First-principles data

When the reaction NbI5(g) + 2 SiHCl3(g) + 9/2 H2(g) → NbSi2(s) + 6 HCl(g) + 5 HI(g) is calculated with RPBE//rev-vdW-DF2 (remark: this method missed its lab check, putting depositions too far uphill), the ΔE_elec of reaction is 5.75 eV, the thermodynamic driving force as ΔG of reaction at 200 °C, each gas at 1 bar is 3.17 eV, the thermodynamic driving force as ΔG of reaction at 300 °C, each gas at 1 bar is 2.67 eV and the thermodynamic driving force as ΔG of reaction at 400 °C, each gas at 1 bar is 2.18 eV.

We ran r2SCAN+rVV10 on CO adsorbed on freestanding monolayer h-BN (undissociated, 0.74 molecules/nm²) and found that its min. nonbonded d(C···B), C in adsorbate, B in surface is 3.20 Å and its largest-magnitude change in C-O bond length on adsorption (signed) is 0.001 Å.

We ran RPBE-D3//r2SCAN+rVV10 on SiH2(NHtBu)2 adsorbed on bare monoclinic HfO2(-111) (undissociated, 0.76 molecules/nm²) (remark: not checked against measurements; at best metastable, as a reacted form is lower in r2SCAN+rVV10) and found that its energy of adsorption, negative when adsorption is favorable is -1.98 eV.

When the type-B close-packed step edge with a triangular microfacet on the N-terminated (111) face of cubic N1 Ti1 in Fm-3m (stepped (553) surface, terraces 11.2 Å across, non-reconstructed one-layer step, edge termination of second-lowest PBEsol formation energy with chemical potentials halfway between their limits, most undercoordinated atom N (2 neighbors), N-enriched by 0.33 atoms per repeat length compared with bulk and terraces) is calculated with r2SCAN+rVV10 on rescaled PBEsol geometries (remark: run without spin, though a magnetic state lies lower; such dipoles came out smaller than the few measured ones), the electric dipole moment of one repeat length of step (positive for work function change ΔΦ < 0) is -0.152 D.